Calculated properties

Calculations on Y4PSe2S (P2/m, no. 10) with WC yield a N(E) within ~0.2 eV of EF of 0.366 states/eV per atom.
With HSE06, we obtain for B2 RuGa (Pm-3m) (+1.5% biaxial strain in the (001) plane) a N(E) within ~0.2 eV of EF of 0.503 states/eV per atom, a mean Fermi speed of 9.120 10⁵ m/s, a strain energy Es of 3.317 meV atom⁻¹ and a half-trace of the in-plane stress tensor (compression negative) of 4.912 GPa.
With GGA-PBEsol, we obtain for Ti2CrIr2CuGa2 (P-4m2) (+1% uniaxial strain along [100]) a N(E) within ~0.2 eV of EF of 0.524 states/eV per atom, a near-EF spin polarization of -42.50 %, a largest local spin magnetic moment μ_spin of 1.331 μ_B, a strain energy Es of 0.769 meV atom⁻¹ and a σ_uniaxial (tensile > 0) of 2.095 GPa.
With GGA-PBEsol, we obtain for Sc5Ag4Al (P4/mmm) (-0.75% biaxial strain in the (100) plane) a N(E) within ~0.2 eV of EF of 0.775 states/eV per atom, a strain energy Es of 0.593 meV atom⁻¹ and a half-trace of the in-plane stress tensor (compression negative) of -0.645 GPa.
Calculations on RhMnSe4 (C2/m, no. 12) with LDA yield a N(E) within ~0.2 eV of EF of 0.501 states/eV per atom, a near-EF spin polarization of 2.93 % and a largest local spin magnetic moment μ_spin of 2.811 μ_B.
With r2SCAN+rVV10, we obtain for PtCo3Al4 (P4/mmm, no. 123) a N(E) within ~0.2 eV of EF of 0.287 states/eV per atom.
Calculations on Co4PtFe (Pmm2, no. 25) with LDA yield a N(E) within ~0.2 eV of EF of 1.092 states/eV per atom, a near-EF spin polarization of -44.25 %, a largest local spin magnetic moment μ_spin of 2.489 μ_B and an orbital moment m_orb of the most strongly magnetic element of 0.072 μ_B.
Calculations on alpha′-Ag3In (Pm-3m, no. 221) (+2.4% uniaxial strain parallel to [110]) with r²SCAN yield a N(E) within ~0.2 eV of EF of 0.281 states/eV per atom, a mean Fermi speed of 12.70 10⁵ m/s, a strain energy Es of 1.616 meV atom⁻¹ and a σ_uniaxial (tensile > 0) of 1.321 GPa.